Calculated properties

solid La2(C4H14NSi2)6 (C4H14NSi2 has SMILES C[SiH](C)[N-][SiH](C)C), molecular crystal, space group P-1, 2 formula units per primitive cell | rev-vdW-DF2 | lowest zone-center optical phonon frequency: 13 cm⁻¹